Task: estimate the PBE0-D3(BJ) on r²SCAN+rVV10 geometries result for the reaction Si-C + CH3OH → Si-OCH3 + H-C of one molecule with one Si-C bond in silicon oxycarbide (amorphous, 9 at% C, 0 at% H, model formula Si42C10O64) (one typical bond, r(Si–C) = 1.93 Å, CN(attacked Si) = 2 O + 2 C, CN(leaving C) = 4 Si, θ at C = 109°, 113°, 117° relative to the bond) (remark: not checked against measurements; the glass is a bond-switching model; other bonds change too).
Answer: encounter complex energy relative to the infinitely separated molecule and glass -0.80 eV